Calculated properties

We ran r²SCAN+rVV10 on the (100) facet of Ca2MgNi2 (No. 71) (slab thickness = 10.3 Å) and found that its vacuum work function is 3.11 eV.
When Co2Cs4F2S3Se (No. 8) is calculated with DFT (PBEsol), the B0 is 55 GPa.
We ran rev-vdW-DF2 on Al3GaIn2Se6 (No. 8) and found that its hole effective mass mh* harmonically averaged over directions is 0.281 m₀ and its mixing energy relative to In5GaSe6 and Al5GaSe6 in the Cm structure is -10.67 meV/atom.
We ran PET-MAD-S 1.6 (machine-learned potential) on the neutral In_i defect in Ga6In2N7Sb (No. 6) (32-atom supercell, referenced to the pure elements) and found that its energy of formation is 0.29 eV.
When Al2GaNi6Y6 (No. 71) is calculated with BEEF-vdW (remark: doubtful: it includes the strain energy of another functional's geometry), the formation energy per atom is -0.56 eV/atom.
When MnFeCo20Ni2 (Amm2) is calculated with MEAM (force field), the B0 is 202 GPa.
We ran HSE06 hybrid DFT on K2RbSb3Sn (No. 8) and found that its calculated minimum direct band gap is 0.171 eV.
We ran HSE06 hybrid DFT on In3Al4As5Sb2 (Cm) and found that its calculated max. energy gap near EF is 0.947 eV and its calculated highest occupied to lowest unoccupied eigenvalue gap is 0.947 eV.
When the (110) facet of Co2Fe3Ni3 (No. 99) (slab thickness = 5.2 Å) is calculated with r2SCAN meta-GGA, the vacuum work function is 4.48 eV.
When the Cd_Sb defect (site 2 of 2) in CaRhSb2 (No. 160) (1-in-16 replacement) is calculated with DFT (PBEsol), the substitution energy E_sub is 1.04 eV.
When the In_Zn defect in Cl4SrZn (No. 15) (1-in-4 replacement) is calculated with mTASK, the net spin magnetic moment per cell is 1 Bohr magnetons and the maximum spin magnetic moment on a single atom is 0.454 Bohr magnetons.
We ran DFT (PBEsol) on Ca3RhCu (Pmmn) and found that its formation energy per atom is -0.19 eV/atom.